{"compound": "RhTi₂", "space_group": "I4/mmm, No. 139", "method": "DFT (r2SCAN)", "bulk modulus [GPa]": 174}
{"compound": "InBe₂Zr₂", "space_group": "P4/mbm, No. 127", "method": "DFT (r2SCAN)", "volume [Å³/atom]": 16.7}